Computed values

r²SCAN gives a (10-10)-oriented SrCu<sub>2</sub>GeS<sub>4</sub> surface [P3<sub>2</sub>21] (S termination above S and Sr) a surface energy γ of 0.69 J m-2. r²SCAN gives a (010)-oriented Y<sub>2</sub>Ge<sub>3</sub> surface [Immm] (Ge termination above Y<sub>2</sub>Ge) a surface energy γ of 0.86 J m-2. r²SCAN gives a (001)-oriented Na<sub>6</sub>ZnSn<sub>2</sub> surface [C2/m] (Na termination above Na and Sn) a surface energy γ of 0.27 J m-2. r²SCAN gives a (11-20)-oriented Sr<sub>3</sub>Co(CN)<sub>3</sub> surface [P6<sub>3</sub>/m] (N (out of SrN) termination above Sr (out of SrN), N (out of SrN), C, Sr (out of SrN) and SrCN) a surface energy γ of 0.69 J m-2. r²SCAN+U gives a (100)-oriented VWO<sub>4</sub> surface [I4<sub>1</sub>md] (O termination above VWO<sub>2</sub>) a surface energy γ of 0.94 J m-2. r²SCAN predicts that the (100) surface of Na3GaS3 [P21/c] (ending in S over Na) has a surface energy γ of 0.36 J m-2. r²SCAN+rVV10 predicts that a C21H13CdNO4(1-10) slab [P-1, #2] (terminated by O (out of O2H), with 2 H, CH, OH (out of O2H) and H beneath) has a surface energy γ of 0.32 J m-2. r²SCAN predicts that the (011) surface of CaYCuS3 [Cmcm] (ending in Cu over S) has a surface energy γ of 0.58 J m-2. r²SCAN predicts that a (110)-oriented C49 titanium disilicide surface [Cmcm] (Ti termination above Si) has a surface energy γ of 1.94 J m-2. r²SCAN gives a (31-42)-oriented NiSc<sub>7</sub>Cl<sub>12</sub> surface [R-3] (Sc termination above NiSc<sub>5</sub>Cl<sub>12</sub>) a surface energy γ of 0.47 J m-2. r²SCAN predicts that a (001)-oriented AgCu<sub>2</sub>PSe<sub>4</sub> surface [I-42m] (a half-occupied layer of Cu termination above 2 Se) has a surface energy γ of 0.30 J m-2. r²SCAN predicts that a (101)-oriented Pd<sub>3</sub>Pt<sub>2</sub>Ag surface [P4/mmm] (Pd (out of PdPt) termination above Pt (out of PdPt) and PdAg) has a surface energy γ of 1.67 J m-2. r²SCAN predicts that a (001)-oriented CaAs<sub>2</sub> surface [P2<sub>1</sub>/m] (As termination above Ca) has a surface energy γ of 0.69 J m-2. r²SCAN predicts that the (11-20) surface of 3R β-CuSCN [R3m] (ending in CuSCN over CuSCN) has a surface energy γ of 0.12 J m-2. r²SCAN gives a (001)-oriented Sc<sub>5</sub>As<sub>4</sub>Se surface [Immm] (a half-occupied layer of ScSe termination above As) a surface energy γ of 0.96 J m-2. r²SCAN+rVV10 predicts that a (0001)-oriented Ge<sub>3</sub>As<sub>2</sub>Se<sub>6</sub> surface [R-3m] (Se termination above As) has a surface energy γ of 0.17 J m-2. r²SCAN+rVV10 gives a (11-20)-oriented CdZnTe<sub>2</sub> surface [R3m] (CdZnTe<sub>2</sub> termination above CdZnTe<sub>2</sub>) a surface energy γ of 0.36 J m-2. r²SCAN predicts that a (100)-oriented NbPtB surface [Cmcm] (NbPtB termination above NbPtB) has a surface energy γ of 2.98 J m-2. r²SCAN+rVV10 predicts that a (100)-oriented HfZrSe<sub>4</sub> surface [C2/m] (2 Se termination above HfZr) has a surface energy γ of 0.14 J m-2. r²SCAN predicts that a (110)-oriented surface of BaZnF<sub>4</sub> (barium zinc fluoride) [Cmc2<sub>1</sub>] (F termination above Ba) has a surface energy γ of 0.60 J m-2. r²SCAN+rVV10 predicts that a (100)-oriented BaAu<sub>2</sub>Sb<sub>2</sub> surface [P2<sub>1</sub>/m] (Au termination above BaAuSb) has a surface energy γ of 0.71 J m-2. r²SCAN gives a (100)-oriented La<sub>2</sub>Mg<sub>4</sub>CoCu surface [Amm2] (a half-occupied layer of LaCo termination above Mg) a surface energy γ of 0.82 J m-2. r²SCAN+U predicts that a (110)-oriented MnAlCrO<sub>4</sub> spinel surface [Imma] (a half-occupied layer of Mn termination above 2 O) has a surface energy γ of 1.57 J m-2. r²SCAN predicts that a (0001)-oriented Zr<sub>5</sub>ZnSb<sub>3</sub> surface [P6<sub>3</sub>/mcm] (a half-occupied layer of Zr<sub>2</sub>Zn termination above Zr<sub>3</sub>Sb<sub>3</sub>) has a surface energy γ of 1.50 J m-2.